Calculations on one N2 molecule in organosilicate glass (SiCOH) with CH2 as a quarter of its bridges (modelled as Si32C16O48H32) (at one cell's bottleneck, in a ring of 7 Si and 7 O atoms, centred 2.47 Å from the nearest atom of the undisturbed glass, closest contact N to O 2.69 Å) with r²SCAN+rVV10 (remark: not checked against measurements; the glass is a bond-switching model) yield a barrier to permeation (highest point of the easiest path through the glass, relative to the free gas) of 0.44 eV, a barrier to diffusion (highest point of the easiest path through the glass, relative to the lowest site) of 0.68 eV and a zero-point correction to the barrier to permeation of 0.05 eV.
With r²SCAN on r²SCAN+rVV10 geometries, we obtain for one Kr atom in HfSiO4 in non-crystalline form (at one cell's limiting aperture, a ring window of 3 Hf, 4 Si and 7 O atoms, centered 1.94 Å from the closest atom of the undeformed glass, nearest contact Kr–O 2.53 Å) (remark: not checked against measurements; a learned potential made the glass; bonds of the glass change) a barrier to permeation (highest point of the easiest path through the glass, relative to the free gas) of 3.04 eV and a barrier to diffusion (highest point of the easiest path through the glass, relative to the lowest site) of 2.48 eV.
With PBE0-D3(BJ) on r²SCAN+rVV10 geometries, we obtain for one NH3 molecule in low-k organosilicate glass (SiCOH) with a 1:1 CH3:Si ratio (Si22C22O33H66 supercell) (single-cell bottleneck, center-to-nearest-atom distance 1.5 Å in the pristine glass, closest gas–glass approach 2.00 Å between H and H) (remark: not checked against measurements; the glass is a bond-switching model; one of the path's saddles is unconfirmed, so the barrier may be too low) a barrier to permeation (highest point of the easiest path through the glass, relative to the free gas) of 0.29 eV and a barrier to diffusion (highest point of the easiest path through the glass, relative to the lowest site) of 0.64 eV.
With rev-vdW-DF2 on r²SCAN+rVV10 geometries, we obtain for one H2O molecule in SiOₓ (amorphous, x = 1.5, cell formula Si44O66) (at one supercell's bottleneck, ringed by 8 Si and 6 O atoms and centred 2.11 Å from the nearest atom of the empty host, with a closest H–O contact of 1.64 Å) (remark: not checked against measurements; the glass is a bond-switching model) a barrier to permeation (highest point of the easiest path through the glass, relative to the free gas) of 0.60 eV and a barrier to diffusion (highest point of the easiest path through the glass, relative to the lowest site) of 1.19 eV.